Simulation summary

compound, symmetry, theory, r2SCAN gap with the coupling [eV], experiment
Tl2POF5, "I4mm, tetragonal", r2SCAN+SOC, 3.58, -
MgZn2Br6, C2/c, r2SCAN+SOC, 3.53, -
Cs2OsO2Cl4, "I4/mmm, tetragonal", r2SCAN+SOC, 1.77, -
C12H19NO6, "P2_1, monoclinic", r2SCAN+SOC, 4.23, -
Mg2Cd2O3(OH)2, "P-3m1, trigonal", r2SCAN+SOC, 1.87, -
C18H24I2, "P-1, triclinic", r2SCAN+SOC, 3.36, -
cesium hafnium chloride CsHfCl5, "Immm, orthorhombic", r2SCAN+SOC, 3.60, -
C10H10N4O, "Cc, monoclinic", r2SCAN+SOC, 2.07, -
α-zinc pyrovanadate, -, r2SCAN+SOC, 2.80, -
SbS2, "P2_1, monoclinic", r2SCAN+SOC, 1.25, -
bismuth diselenide, "C2/m, monoclinic", r2SCAN+SOC, 0.29, -
RbH2I, Pmmn, r2SCAN+SOC, 4.73, -
Na2LaTcN4, Pmn21, r2SCAN+SOC, 2.31, -
Sr3GeS4, "Pmn2_1, orthorhombic", r2SCAN+SOC, 2.36, -
potassium silver lanthanum chloride KAg2LaCl6, "R3, rhombohedral", r2SCAN+SOC, 2.95, -
copper magnesium selenide Cu2MgSe2, "R-3m, rhombohedral", r2SCAN+SOC, 0.67, -
AcMgAgP2, P3m1, r2SCAN+SOC, 1.07, -
potassium bismuth selenide K2Bi8Se13, "C2/m, monoclinic", r2SCAN+SOC, 0.54, "K2Bi8Se13 (β, P21/m): optical gap 0.59 eV (infrared absorption)"
TlCd2SbO6, "R3, rhombohedral", r2SCAN+SOC, 0.57, -
LiSrScCl6, P-31c, r2SCAN+SOC, 4.47, -
Ra2LuBiO6, Fm-3m, r2SCAN+SOC, 2.00, -
sodium hafnium oxide Na6Hf2O7, "P-1, triclinic", r2SCAN+SOC, 3.45, -
potassium lead indium bromide KPb2InBr6, "R3, rhombohedral", r2SCAN+SOC, 1.81, -
K2CO3, P21/c, r2SCAN+SOC, 4.57, -